First-principles data

Calculations on Mo$_{4}$SSe$_{3}$Te$_{4}$ [P3m1] with LDA yield an average volume per atom of 22 Å^3/atom.

Calculations on SrIn$_{2}$As$_{2}$ [P6$_{3}$/mmc] (-1.2% axial strain in the [11$\bar{2}$0] direction) with GGA-PBEsol yield an average volume per atom of 28 Å^3/atom.

Calculations on AgSbS2 [Pmmm] (+2.4% biaxial strain in the (001) plane) with GGA-PBE yield a density of electronic states g(E) within roughly 0.2 eV on either side of the Fermi level of 0.561 states/eV per atom and an average electron speed at the Fermi level of 5.062 10⁵ m/s.

Calculations on KSn2AsBr2 [P-6m2] with r²SCAN yield an arithmetic mean of the Voigt and Reuss shear moduli of 12.40 GPa, a Hill-averaged Young's modulus of 32.76 GPa, a single-crystal elastic constant C11 of 39.54 GPa, a single-crystal elastic constant C12 of 22.84 GPa, a single-crystal elastic constant C13 of 23.32 GPa and a single-crystal elastic constant C33 of 60.99 GPa.

Calculations on InGa$_{2}$As$_{3}$ [I$\bar{4}$m2] with LDA yield a calculated energy band gap of 0.0 eV.

Calculations on GaAl$_{4}$P$_{5}$ [Imm2] with LDA yield a m$_{h}$* (harmonic average over directions) of 0.310 m_e.

With LAK, we obtain for Li$_{2}$HOCl [Pnma] an average electron effective mass of 0.57 m_e.

Calculations on YInN2 [P4/nmm] (-0.75% biaxial strain in the (001) plane) with HSE06@PBE yield a calculated energy band gap of 1.7 eV.